When BeP2 (P41212) (at 600 K) is calculated with DFT-r2SCAN, the median free path (heat carriers) is 150 nm, the median speed (heat carriers) is 4.6 km/s and the median lifetime (heat carriers) is 30 ps.
We ran DFT-r2SCAN on La₂WN₄ (Fddd) (at T = 300 K) and found that its median free path (heat carriers) is 39 nm, its median speed (heat carriers) is 2.5 km/s and its median lifetime (heat carriers) is 14 ps.
When Ca₄BiAsO (I4mm) (at T = 600 K) is calculated with DFT-r2SCAN, the median free path (heat carriers) is 17 nm, the median speed (heat carriers) is 2.4 km/s and the median lifetime (heat carriers) is 6.3 ps.
When DyBi₂O₄Br (P4/mmm) (at T = 300 K) is calculated with DFT-r2SCAN, the median free path (heat carriers) is 42 nm, the median speed (heat carriers) is 2.1 km/s and the median lifetime (heat carriers) is 19 ps.
When Ba2Ag2ThSe5 (C2/m) (at 300 K) is calculated with r2SCAN+rVV10, the median free path (heat carriers) is 22 nm, the median speed (heat carriers) is 1.5 km/s and the median lifetime (heat carriers) is 13 ps.
We ran DFT-r2SCAN on Y₂Si₂O₇ (P2₁/m) (at T = 600 K) and found that its median free path (heat carriers) is 24 nm, its median speed (heat carriers) is 3.6 km/s and its median lifetime (heat carriers) is 5.3 ps.
When moganite (SiO₂) (C2/c) (at T = 300 K) is calculated with DFT-r2SCAN, the median free path (heat carriers) is 8.7 nm, the median speed (heat carriers) is 3.4 km/s and the median lifetime (heat carriers) is 2.9 ps.
We ran r2SCAN+rVV10 on CsNdZnTe₃ (Cmcm) (at T = 300 K) and found that its median free path (heat carriers) is 12 nm, its median speed (heat carriers) is 1.3 km/s and its median lifetime (heat carriers) is 9.6 ps.
When Ta₃AlC₂ MAX phase (at T = 300 K) is calculated with DFT-r2SCAN, the median free path (heat carriers) is 100 nm, the median speed (heat carriers) is 2.2 km/s and the median lifetime (heat carriers) is 50 ps.
When half-Heusler TiIrSb (at T = 300 K) is calculated with DFT-r2SCAN, the median free path (heat carriers) is 87 nm, the median speed (heat carriers) is 2.5 km/s and the median lifetime (heat carriers) is 34 ps.
When TiP₂S₆ (Fdd2) (at T = 300 K) is calculated with DFT-r2SCAN, the median free path (heat carriers) is 33 nm, the median speed (heat carriers) is 2.2 km/s and the median lifetime (heat carriers) is 16 ps.
When Ba₂FeInO₅ (Imma) (at T = 300 K) is calculated with r2SCAN+U, the median free path (heat carriers) is 15 nm, the median speed (heat carriers) is 2.5 km/s and the median lifetime (heat carriers) is 5.7 ps.